DFT results

| Formula | System | Method | Remark | Result |
|---|---|---|---|---|
| cluster of 4 Bi atoms on Ta(110) | most stable isomer lying flat on the surface | r2SCAN+rVV10 | - | shortest Bi-Bi internuclear distance in the cluster 3.23 Å; shortest bond length to surface Ta 2.86 Å; Bader net charge on the supported cluster (positive = electron-deficient) -1.50 e; Σm_Hirshfeld over the cluster atoms (spin only) 0.0 μ_B; energy to detach the cluster from the support with its shape held frozen (positive if bound) 12.98 eV |
| a 4-atom Bi cluster on Ru(0001), with a quarter layer of O in hcp hollows (2×2) | lowest heaped or upright form | r2SCAN+rVV10 | the slab's magnetism may be an artefact | shortest Bi-Bi internuclear distance in the cluster 3.01 Å; shortest bond length to surface Ru 2.74 Å; Bader net charge on the supported cluster (positive = electron-deficient) 0.89 e; Σm_Hirshfeld over the cluster atoms (spin only) 0.0 μ_B; energy to detach the cluster from the support with its shape held frozen (positive if bound) 7.73 eV |